gaseous Rh(CO)(PMe3), name: carbonyl(trimethylphosphine)rhodium by G0W0@ωB97X-D3(BJ)//ωB97X-D3(BJ) (remark: not checked against measurements) -> binding energy of occupied level 19 (counted from the highest, with levels of like energy grouped) 24.7 eV, binding energy of occupied level 20 (counted from the highest, with levels of like energy grouped) 34.0 eV
gaseous IrClBr3, name: tribromochloroiridium by G0W0@ωB97X-D3(BJ)//ωB97X-D3(BJ) (remark: not checked against measurements; a ground state's spin is unsure) -> binding energy of occupied level 19 (counted from the highest, with levels of like energy grouped) 25.1 eV
gaseous VCl3(SH), name: trichloro(sulfanyl)vanadium by G0W0@ωB97X-D3(BJ)//ωB97X-D3(BJ) (remark: not checked against measurements) -> binding energy of occupied level 19 (counted from the highest, with levels of like energy grouped) 25.3 eV
gaseous Cr(CO)4(CNMe), name: tetracarbonyl(methyl isocyanide)chromium by G0W0@ωB97X-D3(BJ)//ωB97X-D3(BJ) (remark: not checked against measurements) -> binding energy of occupied level 19 (counted from the highest, with levels of like energy grouped) 30.3 eV, binding energy of occupied level 20 (counted from the highest, with levels of like energy grouped) 33.5 eV, binding energy of occupied level 21 (counted from the highest, with levels of like energy grouped) 34.1 eV
gaseous Ru(allyl)I(CO), name: (allyl)(carbonyl)iodoruthenium by G0W0@ωB97X-D3(BJ)//ωB97X-D3(BJ) (remark: not checked against measurements) -> binding energy of occupied level 19 (counted from the highest, with levels of like energy grouped) 26.2 eV, binding energy of occupied level 20 (counted from the highest, with levels of like energy grouped) 34.5 eV
gaseous Fe(CO)3(SMe2), name: tricarbonyl(dimethyl sulfide)iron by G0W0@ωB97X-D3(BJ)//ωB97X-D3(BJ) (remark: not checked against measurements; a ground state's spin is unsure) -> binding energy of occupied level 19 (counted from the highest, with levels of like energy grouped) 15.6 eV, binding energy of occupied level 20 (counted from the highest, with levels of like energy grouped) 16.2 eV, binding energy of occupied level 21 (counted from the highest, with levels of like energy grouped) 16.3 eV, binding energy of occupied level 22 (counted from the highest, with levels of like energy grouped) 18.1 eV, binding energy of occupied level 23 (counted from the highest, with levels of like energy grouped) 18.5 eV, binding energy of occupied level 24 (counted from the highest, with levels of like energy grouped) 20.7 eV
gaseous W(CO)4(CNMe), name: tetracarbonyl(methyl isocyanide)tungsten by G0W0@ωB97X-D3(BJ)//ωB97X-D3(BJ) (remark: not checked against measurements) -> binding energy of occupied level 19 (counted from the highest, with levels of like energy grouped) 32.9 eV, binding energy of occupied level 20 (counted from the highest, with levels of like energy grouped) 33.8 eV
gaseous ZrCl2(OtBu), name: (tert-butoxo)dichlorozirconium by G0W0@ωB97X-D3(BJ)//ωB97X-D3(BJ) (remark: not checked against measurements) -> binding energy of occupied level 19 (counted from the highest, with levels of like energy grouped) 30.4 eV, binding energy of occupied level 20 (counted from the highest, with levels of like energy grouped) 37.1 eV, binding energy of occupied level 21 (counted from the highest, with levels of like energy grouped) 37.9 eV